| Crystal | Space group | Theory | Result |
|---|---|---|---|
| AgHg2InSe4 | I-42m | DFT-HSE06 | formation energy -0.43 eV atom⁻¹ |
| LaAgPdIn | R3m | PET-OMat-S (machine-learned potential) | Voigt–Reuss–Hill shear modulus 18.30 GPa; VRH Young's modulus 50.07 GPa; second-order elastic constant C11 95.44 GPa; second-order elastic constant C12 71.72 GPa; second-order elastic constant C13 40.89 GPa; second-order elastic constant C33 83.65 GPa |